Formula & Space group & Method & Remark & ΔH$_{f}$ [eV atom⁻¹] & experiment \\
\hline
Pt$_{3}$PdFe$_{4}$ & P4mm, No. 99 & DFT-HSE06 & doubtful: it includes the strain energy of another functional's geometry & -0.39 & - \\
MgTiCuGa & Pmmm, No. 47 & DFT-r2SCAN & - & -0.22 & - \\
Hf$_{2}$FeCo$_{6}$ & C2/m, No. 12 & PET-OMat-S (machine-learned potential) & - & -0.25 & - \\
IrCuS$_{4}$ & Cmmm, No. 65 & DFT-r2SCAN & - & -0.05 & - \\
Pd$_{6}$S & R-3m, No. 166 & PET-OMat-S (machine-learned potential) & - & 0.03 & - \\
Co$_{2}$Ag & I4/mmm, No. 139 & DFT-PBEsol & - & 0.27 & - \\
SnSe & P6$_{3}$/mmc, No. 194 & MACE-MPA-0 (machine-learned potential) & - & -0.40 & SnSe (Pnma): formation enthalpy -91 kJ/mol \\
K2TlAs & Amm2 & DFT-HSE06 & - & -0.33 & - \\
CrTl & Fd-3m & WC & - & 0.75 & - \\
CsHgZnSe$_{2}$ & Cmme, No. 67 & MACE-MPA-0 (machine-learned potential) & - & -0.63 & - \\
Zn$_{3}$STe$_{2}$ & P3m1, No. 156 & PET-OMAD-S (machine-learned potential) & - & -0.48 & - \\
MgMnSTe & P4/mmm & DFT-PBEsol & not the ground state & -0.56 & - \\